| Crystal | Case | Method | Remark | Result |
|---|---|---|---|---|
| the reaction AlH3(N(CH3)3)* → AlH2(N(CH3)3)* + H* on Al/Co-terminated CoAl(110) precovered with 6.6 Cl per nm² | 0.91 nm² cell | r2SCAN+rVV10//rev-vdW-DF2 | the same calculation in rev-vdW-DF2 missed its lab check on clean surfaces' barriers; the layer rearranges into a higher form than its reference, and a lower one may exist; the energy of spin polarization is rev-vdW-DF2's; the slab's lower magnetic state isn't used | activation barrier relative to the adsorbed reactant 0.16 eV |
| reactant complex of the gas-phase protolysis Ir(EtCp)(CO)2 + HCl → IrCl(CO)2 + EtCpH | singlet; EtCpH: 1-ethylcyclopentadiene | PBE0-D3(BJ)//ωB97X-D3(BJ) | not checked against measurements | relative enthalpy ΔH at 298 K (isolated reactants taken as zero) -32.3 kJ/mol |
| bare W(110) slab | surface W atom (bonded to H and 10 W, and to 2 C of the adsorbate; 0.1 Å above the adsorbate-free surface's top heavy atom) beside intact adsorbed butanal, adsorbate coverage of 0.88 per nm² | r2SCAN ΔSCF on r2SCAN+rVV10 geometries | its lab check passed, but had no case like this | BE(W 4f7/2) relative to the Fermi edge with single-line experimental calibration 31.37 eV; XPS chemical shift of W 4f7/2 from the substrate component -0.02 eV; initial-state W 4f7/2 chemical shift referenced to the substrate signal 0.12 eV; core-hole screening contribution to the W 4f7/2 BE shift relative to the substrate signal -0.14 eV |
| S-covered ZrN(100) at a coverage of 9.5 S atoms/nm², starting from the clean surface | reaction S(g) → S(surface), periodic surface cell, 0.84 nm² in area | r2SCAN+rVV10 | not checked against measurements; a rebuilt layer, which a real surface needn't reach; the slab may be too thin | coverage-averaged reaction energy, 0 → this coverage -4.84 eV |